NaLi2Fe3O6 in #12
functional: HSE06 hybrid DFT
average bond length from Na to its 6 closest atoms: 2.263 Å
average bond length from Li to its 6 closest atoms: 2.214 Å

ordered Cs0.2Na0.8H in #12
functional: r2SCAN meta-GGA
average bond length from Na to its 6 closest atoms: 2.491 Å

Na2LiCe3S6 in #12
functional: DFT (PBEsol)
average bond length from Na to its 6 closest atoms: 2.887 Å
average bond length from Li to its 6 closest atoms: 2.838 Å

Na2LaScTe4 in #10
functional: r2SCAN meta-GGA
average bond length from Na to its 6 closest atoms: 3.265 Å

Na3LiZr2Se6 in C2/m
functional: r2SCAN meta-GGA
average bond length from Na to its 6 closest atoms: 2.952 Å
average bond length from Li to its 6 closest atoms: 2.896 Å

NaHgI3 in #12
functional: r2SCAN meta-GGA
average bond length from Na to its 6 closest atoms: 3.213 Å

NaLiHg2I6 in Cm
functional: r2SCAN meta-GGA
average bond length from Na to its 6 closest atoms: 3.180 Å
average bond length from Li to its 6 closest atoms: 3.058 Å